Simulation summary

DFT (PBEsol) predicts that the ZrSnS4(110) surface (space group #74) (5.1 Å slab) has an ionisation energy of 5.79 eV. r²SCAN+D4 gives a neutral As-site vacancy (V_As) (site 1 of 2) in Al3PAs2 (space group #156) (periodic cell with 54 atoms) (remark: doubtful) a total spin magnetic moment of the cell of 1 μ_B. DFT-LDA predicts that a nanosheet of Ti2N2ClBr (space group #160) (2 monolayers) (remark: doubtful) has an ionisation energy of 5.45 eV. DFT-LDA gives a nanosheet of PbSn2O3 (space group #11) (2 monolayers) an electron affinity (EA) of 3.18 eV. DFT (PBE) gives Ba-site Ca (Ca_Ba) in BaPt2S3 (space group #92) (1 of 4 replaced) a substitutional energy of 0.82 eV. DFT (PBEsol) gives Nb2VSnO8 (space group #44) a ΔE_f of -2.38 eV per atom. DFT (PBEsol) gives the HfNi3(0001) surface (space group #194) (8.6 Å slab) (remark: doubtful) an electronic DOS in a window of about ±0.2 eV centered on the Fermi energy of 0.617 states/eV per atom. r2SCAN meta-GGA gives Ge2SiC (space group #115) an electronic DOS in a window of about ±0.4 eV centered on the Fermi energy of 0.055 states/eV per atom. DFT (PBE) predicts that PbSbAsO6 (space group #149) has a V/N of 14.2 Å³ per atom. DFT (PBEsol) predicts that In-site Cd (Cd_In) in ordered In0.5Ga0.5Te (space group #166) (1 of 13 replaced) has a substitutional energy of -0.01 eV. PBE+D2 predicts that a neutral Ga-site vacancy (V_Ga) in GaB3P4 (space group #215) (relative to the pure elements, supercell of 32 atoms) (remark: doubtful: it includes the strain energy of another functional's geometry) has a formation energy of 3.11 eV. DFT (PBEsol) predicts that CsCl-type ThP has an isotropic Poisson ratio (VRH) of 0.304, a v_L (polycrystal) of 4.269 km/s, a transverse elastic wave velocity in the polycrystal of 2.266 km/s and a Debye temperature from elastic constants of 270.9 K. DFT (PBE) predicts that a (11-20) film of LiSn2As2 (about 8 Å thick) has an electronic DOS in a window of about ±0.2 eV centered on the Fermi energy of 0.305 states/eV per atom. PBE+D3(BJ) gives ordered In2S1.5Te1.5 (space group #8) a ΔE_f of -0.42 eV per atom. DFT (PBE) gives Sn2PbGe3Si4 (space group #6) a V/N of 26.5 Å³ per atom. DFT-LDA predicts that a nanosheet of BiSbSe2I2 (space group #26) (2 monolayers) has an electron affinity (EA) of 4.68 eV.